heavily thallium-doped 3C-SiC (F-43m) with 1.56% carbon-site substitution (7.6×10²⁰ cm⁻³), regularly spaced neutral dopants, constrained to the pristine r2SCAN cell, no SO coupling; TASK on r2SCAN geometries (remark: not checked against measurements); calculated second-lowest majority-spin impurity band in the forbidden gap, mean energy relative to the valence band edge 1.67 eV; calculated bottom of the second-lowest in-gap impurity band in the majority-spin channel, referenced to the valence band maximum 1.48 eV; calculated top of the second-lowest majority-spin impurity band in the gap above the valence band edge 1.86 eV; band filling of the second-lowest majority-channel impurity band inside the gap 100 %; Tl projection of the second majority-spin impurity band up from the bottom of the gap 31 %; share of the second-lowest majority-spin intragap impurity band carried by the host atoms adjacent to the Tl dopant 23 %